| formula | symmetry | system | functional | remark | result | measured |
|---|---|---|---|---|---|---|
| tetragonal Mg₂GeSiP₄ | I-4, No. 82 | - | PBEsol | - | elastic constant C13 61.09 GPa; elastic constant C33 77.94 GPa; elastic constant C44 46.87 GPa; Poisson's ratio (Hill average) 0.311; longitudinal speed of sound in a polycrystal 6.518 km/s; transverse speed of sound in a polycrystal 3.411 km/s | - |
| CaAuCu | Imm2 | - | r²SCAN | - | density 8.237 g/cm³; mean distance to the nearest neighbour 2.742 Å; lattice constant a 4.422 Å; lattice constant b 7.208 Å; lattice constant c 7.605 Å; mean distance from the Cu site to its 10 nearest neighbours 2.941 Å | - |
| orthorhombic NiAg₅ | Cmmm, No. 65 | -0.75% isotropic strain within the (001) plane | r²SCAN | - | lowest optical phonon at the zone centre (negative if imaginary) 96.27 cm⁻¹ | - |
| rhombohedral CdHgZn₂S₄ | R3m, No. 160 | under uniaxial strain of -4.5% in the [11-20] direction, other dimensions fixed | PBEsol | - | lowest optical phonon at the zone centre (negative if imaginary) 22.00 cm⁻¹ | - |
| tetragonal ordered CdS₀.₆Te₀.₄ | I-4m2, No. 119 | under uniaxial strain of -1.5% in the [001] direction | optB88-vdW | - | volume 29 Å³/atom | - |
| monoclinic Sr₃Ca₂ZnN₃Cl₃ | Cm, No. 8 | - | PBEsol | - | shear modulus (Hill average) 33.21 GPa; Young's modulus (Hill average) 83.42 GPa; highest zone-centre vibration of the computed cell 441.4 cm⁻¹; energy of mixing from SrCaNCl and SrZnNCl in the R3m structure -46.15 meV/atom; Poisson's ratio (Hill average) 0.256; longitudinal speed of sound in a polycrystal 5.085 km/s | - |
| Ti3Au | P4/mmm | - | LDA | - | density of states within about 0.2 eV of the Fermi level 1.045 states/eV per atom; mean Fermi velocity 2.014 10⁵ m/s | - |
| rhombohedral MgCdZnMoO₆ | R3, No. 146 | - | HSE06 | doubtful: it includes the strain energy of another functional's geometry | formation energy -1.8 eV/atom | - |
| cubic VIr₂Ga | Fm-3m, No. 225 | - | PET-OMat-S (machine-learned potential) | doubtful: the cell is unstable against strain in DFT | elastic constant C11 9.56 GPa; elastic constant C12 350.2 GPa; elastic constant C44 90.94 GPa | - |
| hexagonal YAgO₂ | P6₃/mmc, No. 194 | at 4 GPa | r²SCAN | - | change in volume -3.244 % | - |
| tetragonal Sc₄PS₄ | I4/m, No. 87 | - | TM | - | volume 20 Å³/atom | - |
| tetragonal CaPtSi | P4/nmm, No. 129 | - | PBEsol | - | bulk modulus 74 GPa | - |
| BeHg3Te4 | I-42m | - | LDA | - | formation energy -0.2 eV/atom | - |
| MgAgPdZn | F-43m | on the lattice of MgRhPdZn | LDA | - | calculated band gap 0.0 eV | - |
| trigonal SrH₂SeS | P3m1, No. 156 | - | rVV10 | - | highest zone-centre vibration of the computed cell 2558 cm⁻¹; energy of mixing from SrH2S2 and SrH2Se2 in the P-3m1 structure 1.241 meV/atom | - |
| tetragonal Pb₂Fe₂OS₂F₂ | I4/mmm, No. 139 | at 2 GPa | PBEsol | - | net magnetic moment 0.8 μB/atom | - |
| rhombohedral PbSc₂SnO₆ | R3, No. 146 | - | MACE-MPA-0+D3(BJ) (machine-learned potential) | - | bulk modulus 146 GPa | - |
| cubic magnesium fluosilicate (MgSiF₆) | Fm-3m, No. 225 | - | DSH+SOC | - | calculated band gap 15.0 eV | - |
| Au4Si | I-42m | -4.5% uniaxial strain along [110], other dimensions held | optB88-vdW | - | density of states within about 0.2 eV of the Fermi level 0.121 states/eV per atom; energy relative to the unstrained cell 15.48 meV/atom; uniaxial stress, positive in tension -6.432 GPa | - |
| cubic Sc₆TaSbO₂ | Fm-3m, No. 225 | - | SevenNet-0 (machine-learned potential) | - | lowest optical phonon at the zone centre (negative if imaginary) -227.0 cm⁻¹ | - |
| orthorhombic silyl chloride (SiH₃Cl) | Cmc2₁, No. 36 | at 4 GPa | MACE-MPA-0+D3(BJ) (machine-learned potential) | - | lowest optical phonon at the zone centre (negative if imaginary) 103.8 cm⁻¹ | - |
| Sc2HfVO | P4/mmm | on the lattice of Sc2HfNbO | AM05 | - | net magnetic moment 0.2 μB/atom | - |
| hexagonal Rb₂Ag₂SeTe | P-6m2, No. 187 | at the lattice parameters of K₂Ag₂SeTe | HSE06 | - | calculated smallest direct gap 0.973 eV | - |
| tetragonal MgLa₂SiO₆ | I4/m, No. 87 | +1.2% isotropic strain within the (001) plane | r2SCAN+D3(BJ)-ATM | - | mean electronic relative permittivity 4.367; long-wavelength refractive index (mean over directions) 2.090; birefringence (extraordinary less ordinary index) 0.024 | - |
| rhombohedral ZnHOF | R3m, No. 160 | relaxed from R3m | r²SCAN | - | lattice constant a 3.147 Å; lattice constant c 14.13 Å; density 4.166 g/cm³; mean distance to the nearest neighbour 1.415 Å; shortest distance from Zn to another atom 2.010 Å | - |
| orthorhombic indium orthovanadate | - | - | r²SCAN | - | bulk modulus 88 GPa | bulk modulus = 69 GPa (CrVO4-type) |
| wurtzite-derived Mg₂SbN₃ | - | under uniaxial strain of -2.4% in the [001] direction, other dimensions fixed | r2SCANh | - | calculated band gap 2.7 eV | - |
| tetragonal MnAlSi | I4mm, No. 107 | - | BEEF-vdW | - | volume 12 Å³/atom | - |
| triclinic ZrAuCl₆ | P-1, No. 2 | - | r2SCAN+D3(BJ) | - | lattice constant a 5.994 Å; lattice constant b 6.447 Å; lattice constant c 6.615 Å; density 4.137 g/cm³; mean distance to the nearest neighbour 2.422 Å; shortest distance from Au to its first shell of neighbours 2.433 Å | - |
| orthorhombic Sc₂WN₄ | Fddd, No. 70 | - | GW (G0W0@HSE06) | - | calculated smallest direct gap 1.871 eV | - |
| trigonal Al₄N₃P | P3m1, No. 156 | at 6 GPa | r²SCAN | - | volume 12 Å³/atom | - |
| tetragonal CsMgAgTe₂ | I-4m2, No. 119 | - | PBEsol | - | bulk modulus 23 GPa | - |